Calculated properties

Crystal; Symmetry; Case; Theory; Remark; Defect formation energy [eV]
Cd2HgTe3; C2; neutral Cd interstitial, 24-atom cell, from the pure elements; LDA; doubtful: it includes the strain energy of another functional's geometry; 0.54
Cr2FeKO8; C2/m, No. 12; neutral vacancy on the chromium sublattice (V(Cr)), 36-atom cell, from the pure elements; r²SCAN; "not the ground state; doubtful"; 9.77